Calculated properties

Task: estimate the DFT-HSE06 result for SnRuTe in P2₁/c.
Answer: calculated Eg^dir 0.74 eV

Task: estimate the DFT-r2SCAN result for TbHSe in P-6m2.
Answer: density ρ 7.89 g/cm³ and formation energy with respect to competing phases -105 meV atom⁻¹

Task: estimate the r²SCAN, for its lowest face result for GaTiO3F in P42/m.
Answer: surface energy 0.39 J/m² and surface IP 8.01 eV

Q: What does DFT-r2SCAN give for SrNdGaO₄ in Aem2 (remark: 4f moments left out)?
A: The magnetic moment is 0.00 μ_B/atom.

Q: What does HSE06+D3 give for ordered Cd₀.₅Zn₀.₅Te in Pna2₁?
A: The volume per atom is 30.4 Å3/atom.

Q: What does DFT-HSE06 give for Cd₆TiO₈ in Fm-3m?
A: The volume per atom is 13.4 Å3/atom.

Q: What does DFT-r2SCAN give for NbGaAl in Imm2?
A: The bulk modulus K is 136 GPa.

Q: What does DFT-PBEsol give for Mg₂Sn₅Te₈ in P-3m1?
A: The density ρ is 5.73 g/cm³, the formation energy with respect to competing phases is 76 meV atom⁻¹ and the electronic DOS g(EF) is 0.41 per eV per atom.

Task: estimate the DFT-r2SCAN result for L21 Fe₂VSi.
Answer: heat of formation -0.36 eV atom⁻¹

Task: estimate the DFT-HSE06 result for ordered In₀.₅Al₀.₅P in Pmc2₁.
Answer: magnetic moment 0.00 μ_B/atom

Task: estimate the DFT-r2SCAN result for SrZnGe in P6₃/mmc.
Answer: heat of formation -0.63 eV atom⁻¹

Task: estimate the DFT-r2SCAN result for Mn₃Fe₃Ga₂ in Pmmm.
Answer: heat of formation -0.11 eV atom⁻¹

Task: estimate the DFT-r2SCAN result for HgMnTeO₆ in Pna2₁.
Answer: volume per atom 11.5 Å3/atom

Task: estimate the DFT-HSE06 result for ordered Mg₀.₈Zn₀.₂O in I4/m.
Answer: calculated Eg^dir 5.76 eV

Task: estimate the DFT-r2SCAN result for Hf₂Fe₃Si in P6₃/mmc.
Answer: bulk modulus K 168 GPa

Task: estimate the DFT-r2SCAN result for Hg₁₀Zn₆MoO₁₅(BO₃) in P1 (remark: the magnetic order is undecided).
Answer: largest atomic magnetic moment 0.16 μB and magnetization 0.02 T

Task: estimate the band alignment (HSE06, as a correction to r²SCAN+rVV10) result for a (0001)-oriented Mg₁₀ZnO₁₀(OH)F surface in R3m (against: CdTe) (remark: from the mean of two unlike faces).
Answer: ΔEc relative to CdTe (HSE06, most stable surface) 0.37 eV, VBO for holes coming from CdTe (HSE06, most stable face) 2.49 eV and HSE06 min(CBO, VBO) vs. CdTe 0.37 eV

Q: What does DFT-r2SCAN give for ZrRhAs in P6₃mc?
A: The density ρ is 8.12 g/cm³ and the E_coh per atom is 5.77 eV atom⁻¹.

Task: estimate the DFT-r2SCAN result for GdGaAl₂₂Ge₆O₄₈ in P1.
Answer: density ρ 4.31 g/cm³, formation energy with respect to competing phases 35 meV atom⁻¹ and E_coh per atom 6.07 eV atom⁻¹

Task: estimate the DFT-r2SCAN result for a (010)-oriented Ag₅Au₂In₅(SO₄)₁₂ surface in P-1 (remark: perhaps lowered by a distortion).
Answer: E_surf 0.57 J/m²

Task: estimate the r²SCAN+rVV10 result for a neutral Se vacancy in KNdTeSe in R3m (Se-rich).
Answer: formation energy 4.95 eV

Task: estimate the a hydrogen-like model (on r²SCAN+rVV10's band mass) result for O substituting for N in ZnInSnN₃ in Cc (remark: a hydrogen-like estimate).
Answer: EC − ED of the dopant 0.01 eV and depth of the deepest CTL from the closest band edge 0.01 eV

Task: estimate the DFT-r2SCAN result for CaTe2O7 in Imma.
Answer: heat of formation -1.48 eV atom⁻¹

Q: What does r²SCAN+rVV10 give for a (101)-oriented CuInTe₂ surface in P4₁2₁2 (remark: may be polar)?
A: The E_surf is 0.44 J/m².